First-principles data

PBEsol on HSE06 geometries run on diamond-cubic Ge [Fd-3m], Au on Ge's site, at the measured lattice, charge 0, spin 1/2, about Cs symmetry, nucleus: Ge with 4 Ge at 2.43 to 2.46 Å, 4.73 Å from the atom with the most spin, mean of 2 alike (remark: sensitive to the k-mesh; rough, as it's sensitive to the k-mesh; the isotropic part lacks core polarization) finished: a_iso(⁷³Ge) = -4.87 MHz, b(⁷³Ge) (hyperfine tensor with A∥ = a + 2b) = -0.93 MHz